Calculated properties

1. SrCoRuO$_5$ in No. 15: r2SCANh r2SCANh band gap 1.35 eV, minimum direct gap minus fundamental gap from r2SCANh 0.34 eV
2. Sc7V9O24 in P1: r2SCANh r2SCANh band gap 1.78 eV, minimum direct gap minus fundamental gap from r2SCANh 0.02 eV